First-principles data

At the r2SCAN level, Co2 Si2 U1 (space group I4/mmm) shows a bulk modulus of 154 GPa.
At the r2SCAN level, Co1 La6 Pb2 (space group Amm2) shows a bulk modulus of 44 GPa.